DFT results

crystal; symmetry; theory; valence spin splitting [meV]; valence spin splitting coefficient α [eV Å]; conduction spin splitting [meV]; conduction spin splitting coefficient α [eV Å]
HO6P2Rb; C2/c; r²SCAN + SOC; 0.00; 0.00; 0.00; 0.00